Simulation summary

Formula & Symmetry & System & Functional & Remark & Result \\
\hline
MgO (magnesium oxide) & - & nitrogen–nitrogen defect pair ($\mathrm{N_{O}}$–$\mathrm{N_{O}}$), ground-state structure at each charge state q & DD-r2SCAN & the supercell may bias an open shell's anisotropy; not checked against measurements & lowest principal value of the elastic dipole (positive if it expands the crystal) (charge -1, Fermi level at the valence band top) 2.8 eV; middle principal value of the elastic dipole (positive if it expands the crystal) (charge -1, Fermi level at the valence band top) 9.3 eV; highest principal value of the elastic dipole (positive if it expands the crystal) (charge -1, Fermi level at the valence band top) 12.0 eV \\
Pt diffusion along the coincidence interface of Rh(111) with Al-terminated α-Al$_{2}$O$_{3}$(0001) & - & surface cell ratio 3:1, misorientation 30°, ε1 = -2.2% and ε2 = -2.2% in Al$_{2}$O$_{3}$ & DFT-PBEsol & the same calculation in r2SCAN missed its lab check; an idealized interface; the cell's two interfaces act on each other across the thin layer & activation energy including any defect formation (along [-101]) 2.75 eV; activation energy including any defect formation (along [1-21]) 2.75 eV; activation energy in the easiest direction minus the bulk's -1.23 eV; activation energy in the easiest direction minus the bulk's, plus the segregation energy -1.21 eV \\
amorphous Ga-Zn-O with Ga:Zn = 5:1 & - & Ga atom (bonded to 5 O; 2.56 Å from the defect) at interstitial H (charge +1; as a hydroxyl; nearest metals Ga at 2.5 Å, Ga at 2.6 Å, Ga at 2.6 Å, Ga at 2.7 Å and Ga at 3.3 Å) & HSE06 on r2SCAN geometries & such values missed their lab check; a learned potential made the glass; includes a lasting rearrangement of the glass & quadrupole coupling C_Q of ⁷¹Ga -20.7 MHz \\
HfZrO4 & P21 & interstitial Fe, an ordered alloy & DFT-HSE06 & - & distance from the Fe atom to its nearest neighbour, O (charge +5) 1.79 Å; distance from the Fe atom to its nearest neighbour, O (charge +4) 1.81 Å; distance from the Fe atom to its nearest neighbour, O (charge +3) 1.83 Å; distance from the Fe atom to its nearest neighbour, O (charge +2) 1.87 Å; distance from the Fe atom to its nearest neighbour, O (charge +1) 1.92 Å; distance from the Fe atom to its nearest neighbour, O (charge 0) 1.90 Å \\
amorphous Ga-Zn oxide (Ga:Zn = 2:1) & - & O atom (bonded to 2 Ga and 2 Zn at 1.87 to 2.23 Å), defect-free, quenched sample 7 & r2SCAN with semicore states & such values missed their lab check; a learned potential made the glass & quadrupole coupling C_Q of ¹⁷O -3.75 MHz \\
HfN (hafnium nitride) & Fm$\bar{3}$m & fully relaxed (110)[1$\bar{1}$0] shear deformation & DFT-r2SCAN & - & lowest phonon frequency (over a small supercell's wavevectors without the translations, negative if imaginary, at 7% shear strain) 2.35 THz \\
clean m-HfO$_{2}$($\bar{1}$11) & - & C atom (in C3H8N; bonded to 3 H and N) of the adsorbed product of the step Hf(NEtMe)4 → Hf(NEtMe)3* + NEtMe*, adsorption density 0.76 nm⁻² & PBEsol ΔSCF on r2SCAN+rVV10 geometries & not checked against measurements; the product may have lower forms & core-level C 1s binding-energy shift (relative to C bonded to 3 H and N in gaseous Hf(NEtMe)4, a mean over 4 such atoms) -0.66 eV \\
rutile TiO2 & P42/mnm & Mo on Ti's site, charge +1, spin 1/2, about Cs symmetry, nucleus: Ti with 6 O at 1.93 to 2.01 Å, 3.61 Å from the atom with the most spin, mean of 2 alike & r2SCAN on HSE06 geometries & its structure isn't quite that of the measured centre & net spin on the atom (in its Voronoi cell) 0.016 electrons \\